Calculated properties

Crystal & Case & Theory & Remark & Result \\
\hline
amorphous InGaZnO_x (In/Ga/Zn molar ratio 1/1/4) & O atom (neighbours Zn at 1.98 Å (which has 4 O), Zn at 1.98 Å (4 O), Zn at 2.04 Å (5 O), In at 2.27 Å (6 O)), defect-free, melt-quenched sample 4, broadened by 1 eV, energy scale aligned to the experimental peak of ZnO & LAK with a full core hole on r2SCAN geometries & not checked against measurements; a learned potential made the glass & O K-edge σ$_{abs}$ at peak 1 of 3 1.03 Mb; σ$_{abs}$ at O K-edge peak 2 of 3 0.85 Mb; σ$_{abs}$ at the 3rd of 3 O K-edge peaks 0.53 Mb \\
a regular C-C bond with added 2 H near the interface of SiO2 on the polar faces of 4H-SiC (model 4) & 1.1 Å into the 4H-SiC from interface 1, the Si face, (0001), of 4H-SiC against SiO2 & TASK & one site in one model; shallow levels aren't counted; the defect moves or rebonds away from this site & charge state of lowest formation energy for E$_F$ from E$_v$ to E$_c$ of 4H-SiC 0.00 e \\
loss of one Cl atom from adsorbed AlBrCl to the surface, forming AlBr* and Cl*, on Al-terminated Al$_3$Ta(110) & - & harmonic transition-state theory on r2SCAN+rVV10//rev-vdW-DF2 & the same calculation in rev-vdW-DF2 missed its lab check on barriers & base-10 logarithm of the forward reaction rate constant in s⁻¹ at 200 °C 5.9; base-10 logarithm of the forward reaction rate constant in s⁻¹ at 300 °C 7.2; base-10 logarithm of the forward reaction rate constant in s⁻¹ at 400 °C 8.1 \\
H/Si(100)-(2×1) at one H per dimer atom & reaction butanal → C4H8O(H)* (in which the surface's Si-H bond parts, with what it took from the surface in brackets), 1.18 nm² periodic slab model & HSE06-D3(BJ)//r2SCAN+rVV10 & not checked against measurements & ΔE, separated reactants → adsorbed products, annealed surface -1.95 eV \\